crystal; space group; system; theory; remark; computed minimum direct band gap [eV]; experiment
3R-molybdenum(IV) selenide; -; ε_biax = -1.2% in the (0001) plane; DD-RSH-CAM; -; 2.027; unstrained MoSe2 (P63/mmc): smallest direct gap 1.55 eV (single crystal, 300 K, A exciton transition energy, exciton binding not added, piezoreflectance)
K₂Ag₂TiSe₄; C222, orthorhombic; -; r²SCAN+rVV10; -; 1.655; -
zinc-blende germanium carbide; F-43m, cubic; -; GGA-PBEsol; -; 3.419; -
ordered In₀.₅Ga₀.₅Sb; P-4m2, tetragonal; -; r²SCAN; doubtful: the gap is so narrow that the bands may be crossed or inverted; 0.066; In0.5Ga0.5Sb (alloy, F-43m): band gap 0.43 eV
Tl₃VSe₄; I-43m, cubic; -; r²SCAN+SOC; -; 1.788; -
Zn5CdS2Se4; P1; -; optB88-vdW; -; 1.237; -
GeSe2; P63mc; -1.5% biaxial strain in the (0001) plane; HISS; doubtful; 0.876; unstrained GeSe2 (P21/c): band gap 2.5 eV (crystalline)
MgSc₂SnO₆; R3, rhombohedral; pressure: 12 GPa; SCAN+rVV10; -; 4.918; -